When NbAu4 (I4/m, tetragonal) is calculated with PET-OMat-S (machine-learned potential) (remark: without LO-TO splitting), the highest-frequency Γ mode without LO–TO splitting is 150 cm-1. When Na2BaS2 (I4/mmm, tetragonal) is calculated with WC (remark: without LO-TO splitting), the highest-frequency Γ mode without LO–TO splitting is 253 cm-1. When LaIr (R-3m) is calculated with r2SCAN meta-GGA (remark: without LO-TO splitting), the highest-frequency Γ mode without LO–TO splitting is 203 cm-1. When hexagonal close-packed aluminum (uniaxial strain ∥ [0001]: -0.8%) is calculated with HSE06 hybrid DFT (remark: without LO-TO splitting), the highest-frequency Γ mode without LO–TO splitting is 316 cm-1.